First-principles data

LDA gives a neutral V_W center (next to 4 Mo and 4 W) in NbW3Mo2 (No. 123) (24-site supercell, all Δμ = 0 relative to the elemental phases) (remark: doubtful: it includes the strain energy of another functional's geometry) an E_form of 4.43 eV. HSE06 predicts that GeSi12C3 (No. 1) has a N(E) within ~0.4 eV of EF of 0.068 states/eV per atom.